First-principles data

Zr₃NiPd₂Zn₃ (space group P-62m) was studied in r²SCAN, where its interband ε2 (3 eV) equals 14 and its interband ε2 (5 eV) equals 7.5.